DFT results

Task: estimate the PBEsol on rescaled r2SCAN geometries result for a single N atom inserted into amorphous Ta₅₀Si₂₀N₃₀ (average over structural realizations, fractional occupancy 0.5 at the lowest-energy site, at equilibrium in an ideal N₂ atmosphere) (remark: not checked against measurements; the glass itself settled at a site, which makes this unsure; a learned potential made the glass).
Answer: log₁₀(p/bar) of the gas at 25 °C -43.5, log₁₀(p/bar) of the gas at 100 °C -32.9 and log₁₀(p/bar) of the gas at 400 °C -14.2